At the r2SCAN level, an In atom (bonded to 5 O; to 4 O without the defect; 3.44 Å from the defect) at an O vacancy (charge +2; the missing O was bonded to 2 Ga and 2 Zn; nearest metals Ga at 2.1 Å, Zn at 2.2 Å, Zn at 2.3 Å, Ga at 2.3 Å and In at 3.4 Å) in amorphous InGaZnO4 (cooled at 3 K/ps) (remark: not checked against measurements; a learned potential made the glass; without the cell's charged background, about 0.2 eV higher per unit of positive charge; with the core hole its sign may differ) shows an In 1s BE shift (initial state only) vs. mean In BE of the defect-free film of 0.06 eV and an initial-state contribution to the In 1s binding energy shift, referenced to the same atom with no defect present of -0.11 eV.